Compound  Symmetry  Functional  Calculated VBM–CBM gap [eV]
Mg4SeSTe2  Pm  WC  1.76